According to PBEsol on HSE06 geometries, the Hf(In)-Mg(In) associate in bixbyite indium oxide [Ia-3, No. 206] (charge +1, spin 1/2, on the In site with 6 O at a mean 2.18 Å and the In site with 6 O at a mean 2.19 Å, about C1 symmetry, nucleus: In with 6 O at 2.13 to 2.19 Å, 2.19 Å from the atom with the most spin) (remark: the isotropic part lacks core polarization) has an isotropic ¹¹⁵In hyperfine coupling a of -133 MHz and an axial ¹¹⁵In hyperfine coupling b (A∥ = a + 2b) of -2.20 MHz.